DFT results

[r²SCAN] SnMgSr (space group Pnma), (001) surface, 4.4 Å slab: surface energy σ = 0.63 J m-2
[PET-OMAD-S (machine-learned potential)] CdMg₂N₂ (space group I4/mmm), (110) surface, 8.8 Å slab: surface energy σ = 0.65 J m-2
[HISS] Ca2Ag (space group I4/mmm), (100) surface, 7.3 Å film (remark: doubtful: it includes the strain energy of another functional's geometry): surface energy σ = 0.67 J m-2
[PBEsol] TiWHf₂O₈ (space group Immm), (010) surface, 10.0 Å slab: surface energy σ = 1.14 J m-2
[r²SCAN] TiVMoPt (space group F-43m), (110) surface, 6.5 Å film: surface energy σ = 2.46 J m-2
[r2SCAN+SOC] NbW2Mo (space group F-43m), (110) surface, 9.0 Å film: surface energy σ = 3.13 J m-2
[r²SCAN] Nb5VW4 (space group P4/mmm), (101) surface, 9.4 Å film: surface energy σ = 3.29 J m-2
[PET-OMat-S (machine-learned potential)] Zn₂NiPd₃ (space group Cmmm), (010) surface, 12.7 Å slab: surface energy σ = 1.31 J m-2